Calculated properties

crystal	space group	functional	result
Ag3Mn4ZrO12	Im-3	r2SCAN+U	silver electric field gradient (Vzz) -6.74 ×10²¹ V/m²; asymmetry parameter η of the Ag EFG tensor 0.62; manganese electric field gradient (Vzz) -2.13 ×10²¹ V/m²; asymmetry parameter η of the Mn EFG tensor 0.00; absolute value of eQV_zz/h at the manganese nucleus 17.0 MHz; highest-frequency Mn NQR line 5.11 MHz
CdZnS2	Pna21	r2SCAN meta-GGA	cadmium electric field gradient (Vzz) -0.92 ×10²¹ V/m²; asymmetry parameter η of the Cd EFG tensor 0.97; zinc electric field gradient (Vzz) 0.31 ×10²¹ V/m²; asymmetry parameter η of the Zn EFG tensor 0.37; absolute value of eQV_zz/h at the zinc nucleus 0.926 MHz; highest-frequency Zn NQR line 0.271 MHz
Li2AgPS4	Pmn21	r2SCAN meta-GGA	lithium electric field gradient (Vzz) 0.054 ×10²¹ V/m²; asymmetry parameter η of the Li EFG tensor 0.58; absolute value of eQV_zz/h at the lithium nucleus 0.053 MHz; highest-frequency Li NQR line 0.028 MHz; silver electric field gradient (Vzz) 3.44 ×10²¹ V/m²; asymmetry parameter η of the Ag EFG tensor 0.37
Sc-Ru-Ag compound Sc4RuAg	P4/mmm, #123	r2SCAN meta-GGA	ruthenium electric field gradient (Vzz) 5.69 ×10²¹ V/m²; asymmetry parameter η of the Ru EFG tensor 0.00; absolute value of eQV_zz/h at the ruthenium nucleus 63.3 MHz; highest-frequency Ru NQR line 19.0 MHz; silver electric field gradient (Vzz) -2.06 ×10²¹ V/m²; asymmetry parameter η of the Ag EFG tensor 0.00
CsMgTiBr6 (cesium magnesium titanium bromide)	C2, #5	r2SCAN+U+rVV10	cesium electric field gradient (Vzz) -6.55 ×10²¹ V/m²; asymmetry parameter η of the Cs EFG tensor 0.03; absolute value of eQV_zz/h at the cesium nucleus 0.543 MHz; highest-frequency Cs NQR line 0.116 MHz; magnesium electric field gradient (Vzz) 0.091 ×10²¹ V/m²; asymmetry parameter η of the Mg EFG tensor 0.94
Ca2Ag3InSn4	P-4m2	r2SCAN meta-GGA	calcium electric field gradient (Vzz) 1.13 ×10²¹ V/m²; asymmetry parameter η of the Ca EFG tensor 0.30; absolute value of eQV_zz/h at the calcium nucleus 1.12 MHz; highest-frequency Ca NQR line 0.237 MHz; indium electric field gradient (Vzz) -4.52 ×10²¹ V/m²; asymmetry parameter η of the In EFG tensor 0.00
ordered Rb2AgSb0.5As0.5	Amm2, #38	r2SCAN+rVV10	silver electric field gradient (Vzz) -20.0 ×10²¹ V/m²; asymmetry parameter η of the Ag EFG tensor 0.09; antimony electric field gradient (Vzz) -9.80 ×10²¹ V/m²; asymmetry parameter η of the Sb EFG tensor 0.44; absolute value of eQV_zz/h at the antimony nucleus 129 MHz; highest-frequency Sb NQR line 37.3 MHz
PaZrN3 (protactinium zirconium nitride)	C2/m, #12	r2SCAN meta-GGA	protactinium electric field gradient (Vzz) 51.7 ×10²¹ V/m²; asymmetry parameter η of the Pa EFG tensor 0.16; zirconium electric field gradient (Vzz) 9.78 ×10²¹ V/m²; asymmetry parameter η of the Zr EFG tensor 0.43; absolute value of eQV_zz/h at the zirconium nucleus 41.6 MHz; highest-frequency Zr NQR line 12.1 MHz